Calculated properties

ordered W0.375Mo0.625 (Cmm2, #35) by PET-OMat-S (machine-learned potential) -> G_Hill 122.9 GPa, E_Hill 319.1 GPa, Poisson's ratio from the Hill-averaged bulk and shear moduli 0.299, polycrystalline longitudinal sound velocity 5.646 km/s, speed of sound (shear waves, polycrystal) 3.025 km/s, Debye temperature from elastic constants 399.6 K
PtAu (Pm-3m, #221) by EAM (force field) -> G_Hill 32.57 GPa, E_Hill 93.22 GPa, energy relative to the CuPt-type phase -28.92 meV per atom
Ni3Ag2Cu (P3m1, #156) by EAM (force field) -> G_Hill 32.64 GPa, E_Hill 89.61 GPa, elastic stiffness constant C11 159.1 GPa, elastic stiffness constant C12 102.5 GPa, elastic stiffness constant C13 83.14 GPa, elastic stiffness constant C33 200.0 GPa
NaLaSn2O6 (P4/mmm, #123), at 12 GPa by DFT-PBE -> G_Hill 83.08 GPa, E_Hill 219.1 GPa, elastic stiffness constant C11 366.6 GPa, elastic stiffness constant C12 103.2 GPa, elastic stiffness constant C13 128.4 GPa
ordered Ge0.5Si0.5O2 (F-43m, #216) by MACE-MPA-0+D3(BJ) (machine-learned potential) -> G_Hill 41.97 GPa, E_Hill 113.7 GPa, elastic stiffness constant C11 160.0 GPa, elastic stiffness constant C12 115.5 GPa, elastic stiffness constant C44 64.07 GPa, Poisson's ratio from the Hill-averaged bulk and shear moduli 0.355
Li5HfP3 (C2/c, #15) by PET-OMat-S (machine-learned potential) -> G_Hill 31.62 GPa, E_Hill 77.23 GPa, Poisson's ratio from the Hill-averaged bulk and shear moduli 0.221, polycrystalline longitudinal sound velocity 5.244 km/s, speed of sound (shear waves, polycrystal) 3.137 km/s, Debye temperature from elastic constants 397.5 K
ScAlO3 (C2/m, #12) by rigid-ion Morse (force field) -> G_Hill 85.14 GPa, E_Hill 222.6 GPa, Poisson's ratio from the Hill-averaged bulk and shear moduli 0.307, polycrystalline longitudinal sound velocity 9.148 km/s, speed of sound (shear waves, polycrystal) 4.826 km/s, Debye temperature from elastic constants 724.6 K; vs measured: ScAlO3 (perovskite, Pnma): shear modulus = 140 GPa (isotropic aggregate), longitudinal speed of sound = 10.08 km/s (isotropic aggregate), transverse speed of sound = 5.72 km/s (isotropic aggregate value)
NiCu2Al (Cmmm, #65) by PET-OMat-S (machine-learned potential) -> G_Hill 41.33 GPa, E_Hill 113.0 GPa, Poisson's ratio from the Hill-averaged bulk and shear moduli 0.368, polycrystalline longitudinal sound velocity 5.206 km/s, speed of sound (shear waves, polycrystal) 2.382 km/s, Debye temperature from elastic constants 347.9 K
AlSb by optB86b-vdW -> G_Hill 28.39 GPa, E_Hill 72.01 GPa, elastic stiffness constant C11 77.96 GPa, elastic stiffness constant C12 38.73 GPa, elastic stiffness constant C44 36.37 GPa; vs measured: shear modulus = 32.5 GPa (isotropic average), Young's modulus = 83 GPa (polycrystal, 298 K), C11 = 87.69 GPa (single crystal, 298 K), C12 = 43.41 GPa (single crystal, 298 K), C44 = 41.55 GPa (sphalerite, 300 K, ultrasonic wave propagation)
hexagonal close-packed Ir by PET-OMat-S (machine-learned potential) -> G_Hill 121.7 GPa, E_Hill 325.6 GPa, elastic stiffness constant C11 562.1 GPa, elastic stiffness constant C12 223.7 GPa, elastic stiffness constant C13 218.7 GPa, elastic stiffness constant C33 571.3 GPa; vs measured: Ir (Fm-3m): shear modulus = 209 GPa (polycrystal, 298 K); Ir (fcc, Fm-3m): Young's modulus = 530 GPa (approximate)
PbSO4 (Pmn21) by DFT-PBE -> G_Hill 16.88 GPa, E_Hill 42.90 GPa, Poisson's ratio from the Hill-averaged bulk and shear moduli 0.270, polycrystalline longitudinal sound velocity 3.180 km/s, speed of sound (shear waves, polycrystal) 1.784 km/s
InSc5N6 (R32) by PET-OMat-S (machine-learned potential) -> G_Hill 70.80 GPa, E_Hill 184.3 GPa, Poisson's ratio from the Hill-averaged bulk and shear moduli 0.301, polycrystalline longitudinal sound velocity 7.672 km/s, speed of sound (shear waves, polycrystal) 4.090 km/s, Debye temperature from elastic constants 566.5 K
CaMg4Ta (P-6m2, #187) by MACE-MPA-0 (machine-learned potential) -> G_Hill 11.23 GPa, E_Hill 30.60 GPa, elastic stiffness constant C11 75.32 GPa, elastic stiffness constant C12 26.87 GPa, elastic stiffness constant C13 21.59 GPa, elastic stiffness constant C33 49.87 GPa
wurtzite BeTe (P63mc, #186) by DFT-PBEsol -> G_Hill 40.97 GPa, E_Hill 100.4 GPa, elastic stiffness constant C11 120.6 GPa, elastic stiffness constant C12 35.93 GPa, elastic stiffness constant C13 23.89 GPa
HfZr3Cr2N6 (P-3m1) by MACE-MPA-0 (machine-learned potential) -> G_Hill 108.1 GPa, E_Hill 275.2 GPa, elastic stiffness constant C11 357.6 GPa, elastic stiffness constant C12 84.71 GPa, elastic stiffness constant C13 129.7 GPa, elastic stiffness constant C33 437.3 GPa
NaAg4I5 (C2/m) by PET-MAD-S 1.6 (machine-learned potential) -> G_Hill 10.90 GPa, E_Hill 29.21 GPa
In2Ga3AlP6 (Cm) by PET-OMAD-S (machine-learned potential) -> G_Hill 37.81 GPa, E_Hill 96.83 GPa, Poisson's ratio from the Hill-averaged bulk and shear moduli 0.280, estimated Vickers hardness (empirical correlation) 5.710 GPa, polycrystalline longitudinal sound velocity 5.478 km/s, speed of sound (shear waves, polycrystal) 3.026 km/s
ordered Sc0.5Al0.5N (R-3m, #166) by DFT-PBE -> G_Hill 147.8 GPa, E_Hill 362.1 GPa, elastic stiffness constant C11 450.4 GPa, elastic stiffness constant C12 121.7 GPa, elastic stiffness constant C13 84.30 GPa
Ga3NAs2 (I-4m2, #119) by DFT-PBEsol -> G_Hill 48.04 GPa, E_Hill 122.4 GPa, elastic stiffness constant C11 164.3 GPa, elastic stiffness constant C12 46.18 GPa, elastic stiffness constant C13 66.19 GPa, elastic stiffness constant C33 127.1 GPa
KLaZr2O6 (P4/mmm, #123) by MACE-MPA-0 (machine-learned potential) -> G_Hill 79.35 GPa, E_Hill 205.0 GPa, elastic stiffness constant C11 291.8 GPa, elastic stiffness constant C12 82.65 GPa, elastic stiffness constant C13 99.60 GPa, elastic stiffness constant C33 334.2 GPa
TiNb5CN5 (P4mm, #99) by PET-OMat-S (machine-learned potential) -> G_Hill 103.9 GPa, E_Hill 277.2 GPa, elastic stiffness constant C11 454.9 GPa, elastic stiffness constant C12 272.4 GPa, elastic stiffness constant C13 135.1 GPa, elastic stiffness constant C33 521.5 GPa
PdRhCo4Pt2 (P2/m) by MACE-MPA-0 (machine-learned potential) -> G_Hill 102.8 GPa, E_Hill 265.9 GPa
BAl3Sb2As2 (Amm2, #38) by DFT-PBEsol -> G_Hill 37.50 GPa, E_Hill 94.93 GPa, Poisson's ratio from the Hill-averaged bulk and shear moduli 0.266, estimated Vickers hardness (empirical correlation) 5.663 GPa, polycrystalline longitudinal sound velocity 5.208 km/s, speed of sound (shear waves, polycrystal) 2.942 km/s
Zn3SeTe2 (P3m1, #156) by Stillinger-Weber (force field) -> G_Hill 26.60 GPa, E_Hill 70.43 GPa, elastic stiffness constant C11 113.1 GPa, elastic stiffness constant C12 54.75 GPa, elastic stiffness constant C13 42.90 GPa, elastic stiffness constant C33 96.90 GPa